{"compound": "BaPdIrO₆", "space_group": "P312", "method": "DFT (r2SCAN)", "Vzz at the Ir nucleus [×10²¹ V/m²]": 10.6, "Ir quadrupolar asymmetry parameter ηQ": 0.00}
{"compound": "ScRhAu", "space_group": "P63/mmc", "method": "DFT (r2SCAN)", "Vzz at the Au nucleus [×10²¹ V/m²]": -9.44, "Au quadrupolar asymmetry parameter ηQ": 0.00, "Au quadrupolar coupling constant CQ (absolute value) [MHz]": 125, "highest nuclear quadrupole resonance frequency of gold [MHz]": 62.5}
{"compound": "Sr₆Mg₂In", "space_group": "Fmmm", "method": "DFT (r2SCAN)", "Vzz at the Mg nucleus [×10²¹ V/m²]": -0.05, "Mg quadrupolar asymmetry parameter ηQ": 0.21, "Mg quadrupolar coupling constant CQ (absolute value) [MHz]": 0.225, "highest nuclear quadrupole resonance frequency of magnesium [MHz]": 0.067, "Vzz at the In nucleus [×10²¹ V/m²]": 0.68, "In quadrupolar asymmetry parameter ηQ": 0.25}
{"compound": "FrIrF₆", "space_group": "C2/m", "method": "DFT (r2SCAN)", "Vzz at the Ir nucleus [×10²¹ V/m²]": 45.5, "Ir quadrupolar asymmetry parameter ηQ": 0.08, "Ir quadrupolar coupling constant CQ (absolute value) [MHz]": 898, "highest nuclear quadrupole resonance frequency of iridium [MHz]": 449}
{"compound": "BaPtZn", "space_group": "P6₃/mmc", "method": "DFT (r2SCAN)", "Vzz at the Pt nucleus [×10²¹ V/m²]": 20.1, "Pt quadrupolar asymmetry parameter ηQ": 0.00}
{"compound": "AuZn₂", "space_group": "Cmcm", "method": "DFT (r2SCAN)", "Vzz at the Au nucleus [×10²¹ V/m²]": 1.21, "Au quadrupolar asymmetry parameter ηQ": 0.10, "Au quadrupolar coupling constant CQ (absolute value) [MHz]": 16.1, "highest nuclear quadrupole resonance frequency of gold [MHz]": 8.05}
{"compound": "La₂RhAu₃Ga₄", "space_group": "P4̄m2", "method": "DFT (r2SCAN)", "Vzz at the Rh nucleus [×10²¹ V/m²]": 0.21}
{"compound": "Rb4IrO4", "space_group": "I4/m", "method": "DFT (r2SCAN)", "Vzz at the Ir nucleus [×10²¹ V/m²]": 53.1, "Ir quadrupolar asymmetry parameter ηQ": 0.00}